the gas-phase dissociation SbEtCl2 → SbEtCl + Cl was studied in ωB97M-V//ωB97X-D3(BJ) (remark: not checked against measurements), where its BDE at 0 K equals 3.47 eV. Within B2GP-PLYP-D3(BJ)//ωB97X-D3(BJ), the gas-phase dissociation GeCl3(acac) → GeCl2(acac) + Cl (acac: acetylacetonato) (remark: not checked against measurements) is found to have a BDE at 0 K of 3.44 eV.